Calculated properties

## LiGaGeO4 (space group #91)
HSE06 results
m*_DOS,e (HSE06): 0.34 m_0
electron complexity factor (HSE06): 1
HSE06 electron effective mass along the lightest direction: 0.34 m_0
m_e* (HSE06, heaviest direction): 0.35 m_0
minimum vertical separation between the two lowest conduction bands near the CBM (HSE06): 2.18 eV
assured electron complexity factor (HSE06): 1

## CdIn3AsSe4 (space group #160), carriers: electrons
HSE06 with spin-orbit coupling where it matters, at 300 K results
m*_DOS,e (HSE06): 0.16 m_0

## GaGeSe (space group #164)
HSE06 with spin-orbit coupling where it matters, at 300 K results
m*_DOS,e (HSE06): 0.13 m_0

## HgGa2Si2Se2 (space group R-3m)
HSE06 with spin-orbit coupling where it matters, at 300 K results
m*_DOS,e (HSE06): 0.87 m_0

## Be3SiAs2Se2 (space group Pmc21)
HSE06 with spin-orbit coupling where it matters, at 300 K results
m*_DOS,e (HSE06): 0.81 m_0

## CdPtTe2Cl2 (space group P-3m1)
HSE06 results
m*_DOS,e (HSE06): 3.96 m_0
electron complexity factor (HSE06): 17.9
HSE06 electron effective mass along the lightest direction: 0.40 m_0
m_e* (HSE06, heaviest direction): 7.28 m_0
minimum vertical separation between the two lowest conduction bands near the CBM (HSE06): 0.59 eV
assured electron complexity factor (HSE06): 7.4

## Ba3Mg2Cd4As6 (space group I4/mmm), carriers: both
HSE06 with spin-orbit coupling where it matters, at 300 K results
m*_DOS,e (HSE06): 0.48 m_0
HSE06 hole DOS mass: 1.89 m_0

## BeTe (space group F-43m)
HSE06 with spin-orbit coupling where it matters, at 300 K results
m*_DOS,e (HSE06): 1.01 m_0

## YZnAsO (space group #166)
HSE06 with spin-orbit coupling where it matters, at 300 K results
m*_DOS,e (HSE06): 0.40 m_0

## AlSi8As (space group #31)
HSE06 with spin-orbit coupling where it matters, at 300 K results
m*_DOS,e (HSE06): 1.08 m_0

## α-GaO(OH) (space group Pnma)
HSE06 results
m*_DOS,e (HSE06): 0.32 m_0
electron complexity factor (HSE06): 1
HSE06 electron effective mass along the lightest direction: 0.30 m_0
m_e* (HSE06, heaviest direction): 0.35 m_0
minimum vertical separation between the two lowest conduction bands near the CBM (HSE06): 2.27 eV
assured electron complexity factor (HSE06): 1

## NaBiSe2 (space group #141)
HSE06 with spin-orbit coupling where it matters, at 300 K results
m*_DOS,e (HSE06): 0.74 m_0

## PbSn3O8 (space group #3), carriers: both
HSE06 with spin-orbit coupling where it matters, at 300 K results
m*_DOS,e (HSE06): 0.20 m_0
HSE06 hole DOS mass: 6.50 m_0

## SrCdO2 (space group #166)
HSE06 with spin-orbit coupling where it matters, at 300 K results
m*_DOS,e (HSE06): 0.59 m_0

## zinc silicate-II
HSE06 results
m*_DOS,e (HSE06): 0.37 m_0
electron complexity factor (HSE06): 1
HSE06 electron effective mass along the lightest direction: 0.36 m_0
m_e* (HSE06, heaviest direction): 0.39 m_0
assured electron complexity factor (HSE06): 1
assured electron DOS mass m_de calculated with the HSE06 hybrid functional: 0.37 m_0